Computed values

Mn at the symmetric Σ9 (221)[1-10] tilt GB in Mo (bcc) (substituting for Mo, 1.12 solute atoms per nm²) was studied in r2SCAN, where its minimum Mn-Mo internuclear distance equals 2.35 Å, its Mn solute Bader net charge equals -0.15 e and its segregation-induced normal expansion of the grain boundary, relative to the undecorated boundary equals -0.05 Å.